Within DFT (r2SCAN), P at the Σ3 (112)[1-10] symmetric tilt grain boundary in fcc Rh (most stable interstitial site, one solute atom per 0.71 nm²) (remark: this method missed its lab check) is found to have a segregation energy from a substitutional site in bulk Rh (negative if bound) of -1.41 eV.